Simulation summary

Formula & Space group & Theory & N(E) within ~0.4 eV of E$_{F}$ [states/eV per atom] \\
\hline
Ag$_{2}$Al & Cm & OFR2 & 0.275 \\